Task: estimate the MACE-MPA-0 (machine-learned potential) result for Cs2HgBiCl6 [P4/mmm] (remark: without LO-TO splitting).
Answer: highest zone-center phonon 219 cm-1

Task: estimate the PET-OMat-S (machine-learned potential) result for DyY [P-6m2] (+2.4% strain applied along the [0001] axis).
Answer: energy relative to the unstrained cell 2.706 meV/atom and uniaxial stress, positive in tension 1.145 GPa

Task: estimate the PBE+D3(BJ) result for Hf2SSe2Te [Cm].
Answer: volume 25.1 Å³/atom

Task: estimate the PET-OMat-S (machine-learned potential) result for Ni2InSb [Immm].
Answer: volume 16.3 Å³/atom